compound	symmetry	system	method	remark	heat of formation [eV per atom]	experiment
InGaAlAs3	No. 44	-	DFT-LDA	doubtful: it includes the strain energy of another functional's geometry	-0.33	-
ordered In0.5Ga0.5Sb	No. 156	-	LAK	doubtful: it includes the strain energy of another functional's geometry	-0.27	-
rock-salt TaC	-	-	DFT (PBE)	doubtful: it includes the strain energy of another functional's geometry	-0.64	formation enthalpy = -34.2 kcal/mol, or -0.742 eV/atom (NaCl type, 298 K)
ordered TaW0.5Mo0.5	No. 12	-	vdW-DF	doubtful: it includes the strain energy of another functional's geometry	-0.04	-
Na2AlGaSi4O12	C2	-	DFT (PBE)	-	-2.58	-
Co5Pd3N2	I4/mmm	-	DFT (PBE)	-	0.07	-
cubic Li2S	-	-	r2SCAN meta-GGA	-	-1.53	formation enthalpy = -446 kJ/mol (298 K)
MgCdZn2S4	No. 156	-	DFT (PBE)	-	-0.91	-
2H-WTe2	-	-	rev-vdW-DF2	-	-0.02	WTe2 (Pmn21): formation enthalpy = -0.131 eV/atom (single crystal, 298.15 K, fluorine combustion calorimetry)
Al2B2PN3	No. 44	-	PET-OMat-S (machine-learned potential)	doubtful: it includes the strain energy of another functional's geometry	-0.68	-
InAlO3	No. 155	-	DFT (PBE)	doubtful: it includes the strain energy of another functional's geometry	-2.17	-
Al4BAs4Sb	No. 8	-	DFT (PBEsol)	-	-0.17	-
SnSeS	No. 1	two-dimensional crystal, 1 layer thick	PBE+D3(BJ)	-	-0.36	-
MnP-type PdSi	Pnma	-	DFT (PBE)	doubtful: it includes the strain energy of another functional's geometry	-0.53	formation enthalpy = -57.8 kJ/mol
ordered InSe0.5S0.5	No. 187	-	DFT-LDA	-	-0.53	-
SiGe	R-3m	-	SevenNet-l3i5 (machine-learned potential)	-	0.01	-